{"formula": "amorphous In-Ga-Zn-O (In:Ga:Zn = 2:1:1)", "case": "O atom (neighbours Ga at 1.87 Å (which has 5 O), In at 2.08 Å (4 O), In at 2.21 Å (5 O); 1.61 Å from the defect) at an O vacancy (charge +2; the missing O was bonded to 2 In, 1 Ga and 1 Zn; nearest metals In at 2.1 Å, Ga at 2.4 Å, In at 2.7 Å, Zn at 2.7 Å and In at 3.5 Å), 1 eV line broadening, absolute energy scale set by the measured peak of ZnO", "xc": "r2SCAN with half a core hole", "remark": "such values missed their lab check; a learned potential made the glass", "photon energy at which the O K-edge absorption cross section first reaches 0.25 Mb [eV]": 531.66, "spectral centroid Ec of the oxygen K-edge absorption in the range 528 to 548 eV [eV]": 538.70, "oxygen K-edge absorption peak energy (1st of 4 peaks) [eV]": 534.5, "energy of the 2nd of 4 maxima in the oxygen K-edge X-ray absorption spectrum [eV]": 537.0, "photon energy at the 3rd of 4 O K-edge absorption maxima [eV]": 544.2, "oxygen K-edge absorption peak energy (4th of 4 peaks) [eV]": 547.5}
{"formula": "amorphous SiO2 with 4.1 F per nm²", "case": "etch step (*O)2SiF2 + H(g) → (*O)SiF2• + *OH (H• breaking the Si-O back bond, from the O side), at a site with one Si that starts bonded to F at 1.56, F at 1.58, O at 1.60 and O at 1.61 Å, whose 1.61 Å bond breaks, 1.45 nm² cell", "xc": "RPBE//r2SCAN+rVV10", "remark": "not checked against measurements; one patch of a glass that a learned potential made; one site of one small amorphous model; the surface is metastable, as it has a lower form", "ΔE_ads prior to reaction (< 0 when bound) [eV]": 0.03}
{"formula": "cubic Sc2O3", "sg": "Ia-3", "case": "N on O's site next to N on O's site, in its lowest form at each charge", "xc": "DD-r2SCAN", "remark": "the supercell may bias an open shell's anisotropy; not checked against measurements", "lowest (most negative or least positive) strain derivative of the formation energy among defect orientations, (001) biaxial tension, charge state +1, Fermi level at the valence band maximum [meV/%]": -124, "upper bound over defect orientations of the formation energy change per unit tensile biaxial strain in the (001) plane, charge +1, Fermi level at VBM [meV/%]": 118, "lowest slope of formation energy vs. tensile strain among defect orientations, uniaxial stress along [110], charge +1, Fermi level at the valence band maximum [meV/%]": -48, "maximum strain derivative of the defect formation energy over orientations, uniaxial tension along [110], charge state +1, Fermi level at the VBM [meV/%]": 88}
{"formula": "SiO2 on the basal planes of 4H-SiC", "case": "C atom (bonded to 1 B at 1.66 Å and 3 Si at 1.88 to 1.98 Å; bonded to the added B; 1.3 Å into the 4H-SiC from the interface at the Si face (0001) of 4H-SiC) at a Si dangling bond (backed by three C) with B in place of the Si (charge 0; 1.2 Å into the 4H-SiC from the interface at the Si face (0001) of 4H-SiC) in a stack", "xc": "HSE06 ΔSCF", "remark": "atoms' shifts narrowly missed their lab check; one small model of the interface", "ΔEB(C 1s) relative to the mean EB inside the 4H-SiC without the defect [eV]": 0.42}
{"formula": "hexagonal lanthana", "case": "substitutional C on the O site (C_O), overall spin moment 1 μB when the defect charge is +1, 2 μB when it is 0, metastable arrangement when it is +1", "xc": "HISS", "remark": "one charge is never the lowest (negative U); a lower electronic state was found; such barriers missed their lab check, and real ones can be far lower", "Marcus barrier for conduction-band electron capture by the +1 charge state [eV]": 2.33}
{"formula": "tetragonal STO", "sg": "I4/mcm, no. 140", "case": "Mg-Nb pair (Mg_Ti–Nb_Ti), charge -1, atom: Mg with 6 O at 2.01 to 2.03 Å, part of the defect", "xc": "HSE06 ΔSCF on r2SCAN geometries", "remark": "such values missed their lab check, which had only other elements; the frozen core may make Mg's shifts 10 to 20% too large", "Mg 2p core-level shift with respect to Mg_Ti in the -2 charge state [eV]": 0.00}
{"formula": "amorphous InZnO_x (In/Zn = 5/1)", "case": "O atom (bonded to 3 In at 2.04 to 2.12 Å), pristine, quenched model 3", "xc": "LAK on r2SCAN geometries", "remark": "such values missed their lab check; a learned potential made the glass", "¹⁷O quadrupolar coupling constant C_Q [MHz]": 4.24}
{"formula": "H_i close to the Ge(001)–SiO2 boundary", "case": "1.0 Å into the amorphous SiO2 from interface 2, bonded to 1 O at charge +1, bonded to 1 O at charge -1, Fermi level at the VBM of Ge, against H2 molecules", "xc": "HISS", "remark": "one site in one model; not checked against measurements", "formation energy of the defect with charge q = +1 [eV]": 0.08}